First-principles data

| formula | symmetry | case | functional | remark | ²⁷Al isotropic hyperfine coupling constant [MHz] | ²⁷Al anisotropic hyperfine constant b (A∥ = a + 2b) [MHz] |
|---|---|---|---|---|---|---|
| wurtzite AlN | P63mc | Hf on Al's site next to interstitial N, charge +1, spin 1/2, about C1 symmetry, nucleus: Al with 4 N at 1.86 to 1.93 Å, 2.35 Å from the atom with the most spin | HSE06 hybrid DFT | the isotropic part lacks core polarization | 21.7 | 4.51 |